compound & method & remark & log10 of the desorption rate constant in s⁻¹ (200 °C) & log10 of the desorption rate constant in s⁻¹ (300 °C) & log10 of the desorption rate constant in s⁻¹ (400 °C) \\
\hline
Al/Ru-terminated RuAl(110) with adsorbed CH$_3$CCH & detailed balance with unit sticking on RPBE//rev-vdW-DF2 & the same calculation in rev-vdW-DF2 missed its lab check on binding energies & -4.2 & -0.4 & 2.2 \\